At the rev-vdW-DF2 level, Te (P21) shows an energy relative to the P41 phase of 19.85 meV atom⁻¹.